| Formula | Case | Functional | Result |
|---|---|---|---|
| 4H-silicon carbide | Mg-for-Si substitution adjacent to a B-for-Si substitution (Mg<sub>Si</sub>–B<sub>Si</sub>), 4H structure, defect charge +1, electron spin 1, pair of quasicubic Si lattice sites, roughly C1 symmetry | r²SCAN on HSE06 geometries | summed spin population Σρ(B) 0.00 electrons; summed spin population Σρ(C) 1.86 electrons; summed spin population Σρ(Mg) 0.08 electrons; summed spin population Σρ(Si) 0.06 electrons |
| h-boron nitride | O-for-N substitution adjacent to a C-for-N substitution (O<sub>N</sub>–C<sub>N</sub>), S = 1/2 center of roughly Cs symmetry in charge state +1, lattice constants from experiment | PBEsol on HSE06 geometries | summed spin population Σρ(B) 0.14 electrons; summed spin population Σρ(C) 0.49 electrons; summed spin population Σρ(N) 0.36 electrons; summed spin population Σρ(O) 0.01 electrons |